Simulation summary

When tetragonal Ti<sub>2</sub>Ag<sub>3</sub> (space group P4/nmm, #129) is calculated with DFT (PBEsol), the D(E) averaged from about 0.2 eV below to about 0.2 eV above E<sub>F</sub> is 0.527 states/eV per atom, the spin polarization around the Fermi energy is 5.90 %, the max. atomic spin moment m<sub>s</sub> is 0.411 μ_B and the structural energy difference relative to the I4/mmm form is -82.40 meV atom⁻¹.